1. Si at the Σ5 (210)[001] symmetric tilt grain boundary in bcc W, 1.11 solute atoms per nm²: DFT (r2SCAN) (remark: this method missed its lab check) most negative segregation energy among the sites, from the most stable site in bulk W (negative = attractive) -2.30 eV